DFT results

We ran DFT (PBEsol) on Si2GeN4 [P1] and found that its mean atomic volume is 11.1 Å3/atom.